Calculated properties

| Crystal | Symmetry | Case | Functional | Remark | Magnetic moment [μB per atom] |
|---|---|---|---|---|---|
| Rh2Co5Ni | R3m | (11-20) surface, 3.8 Å film | PBEsol | - | 1.43 |
| Co3ZrSc2 | #123 | - | HSEsol | - | 0.21 |
| GaAu2Mn | #225 | (110) surface, 6.7 Å film | LDA | - | 1.04 |
| vanadium(III) oxyfluoride | #92 | (001) surface, 9.1 Å film | r²SCAN+D3(BJ)-ATM | - | 0.67 |
| Co5MnTi4 | #123 | (110) surface, 8.3 Å film | r²SCAN | doubtful | 0.61 |
| copper sulfate | #11 | - | PBEsol+D3 | not the ground state | 0.17 |
| Ga2Co4Mn2C | - | (101)-oriented slab, about 8 Å thick (on the ordered crystal's own axes), with Ni for the outermost Co | r²SCAN | - | 1.03 |
| ZnCoFe | - | (110)-oriented slab, about 10 Å thick, with Rh for the outermost Co | HSE06 | - | 1.44 |
| CuAgF3 | #62 | (100) surface, 11.1 Å film | PBEsol | doubtful | 0.08 |
| PbMnTeO6 | #149 | - | HISS | not the ground state | 0.33 |
| RbUO3 | Pm-3m | - | PBE0 | - | 0.20 |
| FeRbCs2F6 | #225 | (110) surface, 6.5 Å film | PBEsol | - | 0.50 |
| 1T-chromium ditelluride | - | 2D slab, 3 layers | rev-vdW-DF2 | - | 0.81 |
| AlNiS2 | #122 | - | HSE06 | - | 0.25 |
| BaRh2F12 | P-1 | sheet, 2 layers | HISS | - | 0.27 |
| Ga8Co2Mn | #65 | - | PBEsol | - | 0.10 |
| RhMnZr2 | - | (110)-oriented slab, about 11 Å thick | EV93 | - | 0.23 |
| Fe2ThSi2 | #139 | (100) surface, 6.0 Å film | r²SCAN | - | 0.73 |
| Fe5Co | P-3m1 | - | vdW-DF2 | - | 2.13 |
| CoCu2Br4 | #121 | (101) surface, 4.9 Å film | HSE06 | - | 0.43 |
| CeKSe4 | #125 | (100) surface, 12.5 Å film | EV93 | - | 0.17 |
| GaIn3Ni2Fe8 | #6 | - | PBEsol | - | 1.30 |
| Sn4Mn4La3 | #71 | - | HSEsol | not the ground state | 1.55 |
| Co3Si | Cmcm | - | BEEF-vdW | - | 0.73 |